Simulation summary

[rev-vdW-DF2] elementary step cyclo[C(CH(CH2)(CH3))CHCC(CH3)(O)CHCH]* -> cyclo[C(CH(CH2)2)CHCC(CH3)(O)CHCH]* + H* on the Ru(10-15) surface (remark: not checked against measurements): ΔE_rxn (species adsorbed separately) = 0.02 eV
[rev-vdW-DF2] the reaction Mo(CH2CHCH)* → Mo* + CH2CHCH* on Mo(110) (remark: this method puts whole depositions too far uphill): ΔE_rxn (species adsorbed separately) = -0.27 eV